## CsBa₂I₅ [Cmcm, no. 63], temperature: 300
Boltzmann equation in r2SCAN results
mean relative phonon linewidth at room temperature (BTE, r2SCAN): 6.87 %